Computed values

At the r2SCAN-D4/SMD//B3LYP-D4 level, the aqueous cleavage of the In-P bond of InCl2(H2O)-PH2 (a cluster model of InP) by H3PO4 (3 further explicit waters, etchant at 1 mol/L, a path on which the metal first binds the new group) (remark: this method missed its lab check; includes the metal's uptake of water; the metal may hold too few waters) shows a ΔG(separated reactants → product complex) at 25 °C of -8.9 kJ mol⁻¹.
According to ωB97M-V/SMD//B3LYP-D4, the reaction of GeF₃–OGe(OH)₃ (model compound for GeO₂) with HF and the H₃O⁺ ion that cleaves the Ge–O linkage in water (3 further explicit waters, etchant at 1 mol/L, its parts already together, associative path) (remark: this method missed its lab check) has a ΔG(separated reactants → product complex) at 25 °C of -39.3 kJ mol⁻¹.
At the LC-ωPBE-D3(BJ)/SMD//B3LYP-D4 level, the aqueous cleavage of the Si-O bond of Si(OPO(OH)2)(OSiH3)2-OSiH3 (a cluster model of SiO2) by acid hydrolysis with H3O⁺ (3 further explicit waters, etchant at 1 mol/L, associative path) (remark: this method missed its lab check; probably too high, as the hydronium must stay beside the bond) shows a ΔG(separated reactants → product complex) at 25 °C of 27.8 kJ mol⁻¹.
At the LC-ωPBE-D3(BJ)/SMD//B3LYP-D4 level, the aqueous cleavage of the Si-O bond of Si(OSi(OH)3)(OH)2-OSi(OH)3 (a cluster model of SiO2) by HF with H3O⁺ (3 further explicit waters, etchant at 1 mol/L, its parts already together, associative path) (remark: this method missed its lab check) shows a ΔG(separated reactants → product complex) at 25 °C of 10.9 kJ mol⁻¹.
According to ωB97M-V/SMD//B3LYP-D4, the aqueous cleavage of the Si-Si bond of Si(SiH3)(OH)2-SiH3 (a cluster model of silicon) by OH⁻ (3 further explicit waters, etchant at 1 mol/L, associative path) (remark: this method missed its lab check) has a ΔG(separated reactants → product complex) at 25 °C of -125.6 kJ mol⁻¹.
According to r2SCAN-D4/SMD//B3LYP-D4, the Si-N cleavage reaction in the SiN_x wet etch by aqueous HCl (model cluster SiF₃-NHSiH₃) (3 further explicit waters, etchant at 1 mol/L, its parts already together, associative path) (remark: this method missed its lab check) has a ΔG(separated reactants → product complex) at 25 °C of -20.1 kJ mol⁻¹.
According to ωB97M-V/C-PCM//B3LYP-D4, the aqueous cleavage of the Si-N bond of Si(OH)2-NH in the ring Si(OH)2NH(SiH2NH)3 (a cluster model of silicon nitride) by HF2⁻ (3 further explicit waters, etchant at 1 mol/L, associative path) (remark: this method missed its lab check) has a ΔG(separated reactants → product complex) at 25 °C of -24.3 kJ mol⁻¹.
At the ωB97M-V/SMD//B3LYP-D4 level, F⁻ attack on a SiH₂(GeH₃)-GeH₃ cluster representing SiGe with Si–Ge bond rupture in aqueous medium (3 further explicit waters, etchant at 1 mol/L, associative path) (remark: this method missed its lab check) shows a ΔG(separated reactants → product complex) at 25 °C of -17.1 kJ mol⁻¹.
According to LC-ωPBE-D3(BJ)/SMD//B3LYP-D4, the aqueous cleavage of the Si-O bond of Si(OH)3-OH by two HF (3 further explicit waters, etchant at 1 mol/L, its parts already together, associative path) (remark: this method missed its lab check) has a ΔG(separated reactants → product complex) at 25 °C of 3.2 kJ mol⁻¹.
According to ωB97M-V/SMD//B3LYP-D4, the aqueous cleavage of the W-O bond of WO2(OH)-OWO2OH (a cluster model of WO3) by F⁻ (3 further explicit waters, etchant at 1 mol/L, a path on which the metal first binds the new group) (remark: this method missed its lab check; includes the metal's uptake of water; the metal may hold too few waters; forms with a further bridge, which can be much lower, were left out) has a ΔG(separated reactants → product complex) at 25 °C of -36.3 kJ mol⁻¹.
At the PBE0-D3(BJ)/SMD//B3LYP-D4 level, the aqueous cleavage of the Ge-Ge bond of Ge(GeH3)(OH)2-GeH3 (a cluster model of germanium) by F⁻ with NH4⁺ (3 further explicit waters, etchant at 1 mol/L, its parts already together, associative path) (remark: this method missed its lab check) shows a ΔG(separated reactants → product complex) at 25 °C of 40.5 kJ mol⁻¹.
At the ωB97M-V/C-PCM//B3LYP-D4 level, the aqueous cleavage of the Nb-O bond of NbO(OH)2-ONbO(OH)2 (a cluster model of Nb2O5) by HCl (3 further explicit waters, etchant at 1 mol/L, its parts already together, a path on which the metal first binds the new group) (remark: this method missed its lab check; includes the metal's uptake of water; the metal may hold too few waters; forms with a further bridge, which can be much lower, were left out) shows a ΔG(separated reactants → product complex) at 25 °C of -22.8 kJ mol⁻¹.
At the ωB97M-V/C-PCM//B3LYP-D4 level, F⁻-promoted hydrolytic cleavage of the Si–N bond of SiF₃-NHSiH₃ (a cluster representing silicon nitride) in water (3 further explicit waters, etchant at 1 mol/L, associative path) (remark: this method missed its lab check) shows a ΔG(separated reactants → product complex) at 25 °C of -37.0 kJ mol⁻¹.
At the LC-ωPBE-D3(BJ)/SMD//B3LYP-D4 level, the cleavage by aqueous HCl of the Ti–N bond in a Ti(OH)₃-NH₂ cluster modeling the oxidized surface of titanium nitride (3 further explicit waters, etchant at 1 mol/L, its parts already together, a path on which the metal first binds the new group) (remark: this method missed its lab check; includes the metal's uptake of water; the metal may hold too few waters) shows a ΔG(separated reactants → product complex) at 25 °C of -44.3 kJ mol⁻¹.
At the ωB97M-V/SMD//B3LYP-D4 level, the aqueous cleavage of the Si-N bond of Si(NH2)3-N(CH3)SiH3 (a cluster model of SiCN) by F⁻ (3 further explicit waters, etchant at 1 mol/L, associative path) (remark: this method missed its lab check) shows a ΔG(separated reactants → product complex) at 25 °C of 8.9 kJ mol⁻¹.
According to PBE0-D3(BJ)/SMD//B3LYP-D4, the aqueous cleavage of the Si-O bond of Si(CH2SiH3)(OH)2-OSiH3 (a cluster model of a low-k film or a silane's monolayer) by HF2⁻ (3 further explicit waters, etchant at 1 mol/L, associative path) (remark: this method missed its lab check) has a ΔG(separated reactants → product complex) at 25 °C of 11.3 kJ mol⁻¹.
At the ωB97M-V/C-PCM//B3LYP-D4 level, In-P bond breaking by HBr(aq) in InP modeled as an InCl₂(H₂O)-PH₂ cluster (3 further explicit waters, etchant at 1 mol/L, its parts already together, a path on which the metal first binds the new group) (remark: this method missed its lab check; includes the metal's uptake of water; the metal may hold too few waters) shows a ΔG(separated reactants → product complex) at 25 °C of -49.5 kJ mol⁻¹.
According to ωB97M-V/C-PCM//B3LYP-D4, attack by HF₂⁻(aq) on the SiON model cluster Si(OSiH₃)₃-NHSiH₃ with rupture of the Si–N bond (3 further explicit waters, etchant at 1 mol/L, associative path) (remark: this method missed its lab check) has a ΔG(separated reactants → product complex) at 25 °C of -15.6 kJ mol⁻¹.
According to r2SCAN-D4/SMD//B3LYP-D4, the breaking of the Ti-O bond by aqueous F⁻ in titanium silicate modeled as the cluster Ti(OH)₃-OSi(OH)₃ (3 further explicit waters, etchant at 1 mol/L, a path on which the metal first binds the new group) (remark: this method missed its lab check; includes the metal's uptake of water; the metal may hold too few waters; forms with a further bridge, which can be much lower, were left out) has a ΔG(separated reactants → product complex) at 25 °C of -12.4 kJ mol⁻¹.
At the LC-ωPBE-D3(BJ)/SMD//B3LYP-D4 level, the aqueous cleavage of the Si-O bond of Si(OH)-O at a bridgehead of the cage Si(OSiH2O)3SiH (a cluster model of SiO2) by acid hydrolysis with H3O⁺ (3 further explicit waters, etchant at 1 mol/L, associative path) (remark: this method missed its lab check; probably too high, as the hydronium must stay beside the bond) shows a ΔG(separated reactants → product complex) at 25 °C of 48.0 kJ mol⁻¹.
According to ωB97M-V/SMD//B3LYP-D4, hydrolytic cleavage of the silicon–nitrogen bond of the SiCN model compound Si(NH₂)₃-NHCH₃ facilitated by aqueous H₃PO₄ (3 further explicit waters, etchant at 1 mol/L, associative path) (remark: this method missed its lab check) has a ΔG(separated reactants → product complex) at 25 °C of -138.9 kJ mol⁻¹.
At the ωB97M-V/SMD//B3LYP-D4 level, the aqueous cleavage of the Ge-Si bond of GeH(SiH3)(OH)-SiH3 (a cluster model of SiGe) by OH⁻ (3 further explicit waters, etchant at 1 mol/L, associative path) (remark: this method missed its lab check) shows a ΔG(separated reactants → product complex) at 25 °C of -7.3 kJ mol⁻¹.
According to ωB97M-V/C-PCM//B3LYP-D4, the aqueous cleavage of the Si-Ge bond of Si(GeH3)(OH)2-GeH3 (a cluster model of SiGe) by HF2⁻ (no further explicit waters, etchant at 1 mol/L, associative path) (remark: this method missed its lab check; with so few waters the separated reactants lie too high, so the etchant seems too reactive) has a ΔG(separated reactants → product complex) at 25 °C of -88.6 kJ mol⁻¹.
According to PBE0-D3(BJ)/SMD//B3LYP-D4, the oxidative attack of H₂O₂ on the Ge–Si bond of the Ge(OH)₂F–SiH₃ cluster model of SiGe in water (3 further explicit waters, etchant at 1 mol/L, multistep oxidation) (remark: this method missed its lab check) has a ΔG(separated reactants → product complex) at 25 °C of -404.7 kJ mol⁻¹.